First-principles data

Formula; Space group; Case; Method; Calculated VBM–CBM gap [eV]
iridium monosilicide; P213, no. 198; uniaxial strain ∥ [001]: -0.5%; AM05; 0.00
GeSi2N4; Imma, no. 74; +1.6% equibiaxial strain in (001), other strain components zero; GFN1-xTB (tight binding); 1.15
In2GaAlO6; P-6m2; +3.6% biaxial strain in the (0001) plane; GW (G0W0 from PBE); 2.97
Sc2I3Br3; R3, no. 146; -; HSE06; 3.15